We ran DFT-HSE06 on In3GaAs2Sb2 (space group Pmm2) and found that its calculated HOMO-LUMO gap is 0.060 eV.
We ran DFT-r2SCAN on a substitutional copper impurity at the lead site in β-lead dioxide (space group P42/mnm, No. 136) (site fraction 1/8) (remark: doubtful: the moment doesn't fit the electron count, so bands are partly filled on this k-mesh) and found that its calculated HOMO-LUMO gap is 0.000 eV.
When a substitutional antimony impurity at the germanium site in Ca2GaGeAs (space group P21/m, No. 11) (site fraction 1/6) is calculated with MS0, the calculated HOMO-LUMO gap is 0.000 eV.
When AsP3 (space group Cm, No. 8) is calculated with HSE06+D3(BJ), the calculated HOMO-LUMO gap is 0.000 eV.